Simulation summary

Calculations on an unsupported (001) nanosheet comprising 6 cationic layers of orthorhombic Pca21-Hf0.5Zr0.5O2 (P along c, Hf/Zr alternating planes, 1×2, +P face capped with 2 OH⁻ and −P face with 2 H⁺, 1×Ba_Hf and 1×V_O per 53 Å² cell, dopants in the centre layers) with one-shot HSE06 on r²SCAN+rVV10 orbitals and geometries (remark: not checked against measurements; includes a rearrangement of a face) yield a dopant solution energy per Ba atom, rock-salt BaO consumed and monoclinic HfO2 released of 0.286 eV per Ba.